Crystal & Space group & Case & Method & Remark & Result \\
\hline
TaV2C & I4/mmm & - & DFT-r2SCAN & - & net moment 0.00 μB per atom \\
AsSeS & P21/c & - & r2SCAN+D4 & - & volume 25.3 Å³ per atom \\
KCu4Sb2 & R-3m & - & r2SCAN+rVV10 & - & density 6.29 g/cm³; energy above competing phases 11 meV/atom; cohesive energy 3.45 eV/atom; states at Fermi level 0.24 per eV per atom \\
Fe7InN2 (1 1 1) & Fm-3m & - & DFT-r2SCAN & - & surface energy 1.42 J/m² \\
Na2BaSnS4 & I-42m & - & DFT-r2SCAN & - & volume 26.6 Å³ per atom \\
Mn3CoSi & P213 & - & DFT-r2SCAN & - & volume 12.4 Å³ per atom \\
Sc3AsTe2 & C2/m & - & DFT-PBEsol & - & volume 22.9 Å³ per atom \\
Bi4Sb3Te & Pm & - & r2SCAN+rVV10 & - & volume 32.5 Å³ per atom \\
NaRh6As4 & P-6m2 & - & DFT-r2SCAN & - & ratio of the second-greatest to the greatest of the three principal plasma energies 1; share of sunlight that a flat surface absorbs 46 %; transmittance of daylight through a film 10 nm thick 23 %; plasmonic quality −ε1/ε2 at 633 nm 0.00; reflectance at 633 nm 51 %; contrast of the reflectance between polarisations at 633 nm 3 points \\
La4CoIn & F-43m & - & r2SCAN+rVV10 & - & volume 28.7 Å³ per atom \\
CaCu2SiSeS3 & Cm & - & DFT-r2SCAN & - & shear modulus 21 GPa; Young's modulus 57 GPa \\
CuIn3Sb2Te2 (0 0 1) & P-4m2 & - & r2SCAN+rVV10 & - & ionization potential 5.41 eV \\
Ti2WGa & P4/mmm & - & DFT-r2SCAN & - & shear modulus 78 GPa; Young's modulus 202 GPa \\
Hg5TeS4 & P3m1 & - & r2SCAN+rVV10 & - & width of the hyperbolic range of photon energy 0.00 eV; chroma C* 3; lightness L* 61; redness a* -3; yellowness b* 0.0; share of sunlight that a flat surface absorbs 73 % \\
KCrO3F & P1 & - & DFT-r2SCAN & - & shear modulus 12 GPa; Young's modulus 30 GPa \\
PbPtTe & P213 & - & DFT-r2SCAN & - & shear modulus 42 GPa; Young's modulus 110 GPa \\
Mg2Ir2Ge & C2/c & - & DFT-r2SCAN & - & computed band gap 0.00 eV \\
ordered Sr1.5Ca0.5NCl & Cm & - & DFT-r2SCAN & - & static permittivity 13.6 \\
Sr6CdSn(BO3)6 & R-3 & - & r2SCANh & - & static permittivity 10.6 \\
GaTa4Te4Se4 & F-43m & - & r2SCAN+rVV10, for the best-conducting or the mean polarisation & - & energy of the lowest plasmon for the best-conducting or the mean polarisation 0.38 eV \\
Sc4AsTe3 & P63/mmc & - & r2SCAN+rVV10, for the best-conducting or the mean polarisation & above a zero of ε1 at 1.53 eV that is too damped to count & energy of the lowest plasmon for the best-conducting or the mean polarisation 16.80 eV \\
Ta8Al & I4/mmm & - & r2SCAN+D4 & - & net moment 0.00 μB per atom \\
Ga2Te3 & Cc & - & r2SCAN, harmonic & - & top of the phonon spectrum by r2SCAN 240 cm⁻¹; lowest phonon among the waves that double the cell (negative if imaginary) by r2SCAN 32 cm⁻¹; ratio of the lowest phonon gap's upper edge to its lower (1 if there is no gap) by r2SCAN 1.1; harmonic heat capacity per volume at 298 K by r2SCAN 1.243 MJ/(m³·K) \\
LaYO2(O2) & Cm & - & DFT-HSE06 & - & lattice thermal conductivity in its best direction at 300 K by the Boltzmann equation in HSE06 8.25 W/(m K); rise in the lattice thermal conductivity in HSE06 at 300 K with one isotope of each element 0.03 % \\
Bi2TeO6 (2 1 -1) & P21/c & - & DFT-r2SCAN & perhaps lowered by a distortion & surface energy 0.85 J/m² \\
Sr3Al2O6 & R-3m & - & DFT-r2SCAN & - & bulk modulus 104 GPa \\
ZrNi2Zn3 & P6/mmm & - & DFT-r2SCAN & - & phonon-limited resistivity at 300 K along the best direction in r2SCAN, with any correction for spin-orbit coupling 17.88 μΩ cm \\
Ca2NiRh4B4 (0 1 0) & Fmmm & NSP calculation & DFT-r2SCAN & - & surface energy 1.65 J/m² \\
ZnSiBi2 & I-42d & (001) surface & r2SCAN+rVV10 & - & surface energy 0.64 J/m² \\
CaY2O4 & Fd-3m & - & DFT-HSE06 & - & energy of formation -3.47 eV per atom \\
ordered SrSe0.5S0.5 & R-3m & - & derived from AMSET without the carriers' screening of phonons (r2SCAN's bands fitted to HSE06's, with spin-orbit coupling), and from the phonons' Boltzmann equation (r2SCAN) & - & peak figure of merit with electrons at 600 K for the lattice scaled from 300 K 0.124 \\
Cu3PSe2S2 & Pmn21 & - & r2SCAN, of the electrons alone, at long wavelengths & - & birefringence 0.141; refractive index 3.186 \\